DFT results

NbRu2 (Fd-3m)
functional: HSE12
Poisson's ratio (Voigt–Reuss–Hill average): 0.344
longitudinal sound velocity v_l (polycrystalline): 6.356 km/s
polycrystalline transverse sound velocity: 3.103 km/s
Debye temperature from elastic constants: 420.6 K